[DD-PBE0 on HSE06 geometries] hexagonal La₂O₃ (P3̄m1, trigonal), defect pair of a substitutional nitrogen impurity at the oxygen site and a substitutional fluorine impurity at the oxygen site, charge -1, spin 1/2, on the O site with 6 La at a mean 2.73 Å and the O site with 4 La at a mean 2.39 Å, about Cs symmetry, nucleus: La with 1 N at 2.30 Å and 6 O at 2.38 to 2.83 Å, 6.69 Å from the atom with the most spin (remark: hardly checked against measurements for such a metal; this charge is never the stable one; the defect's images may have set the spin's place; the orbital term is left out, and may be large; the isotropic part lacks core polarization): A_iso(¹³⁹La) = 31.3 MHz, anisotropic HF constant b of ¹³⁹La (defined by A∥ = a + 2b) = -0.64 MHz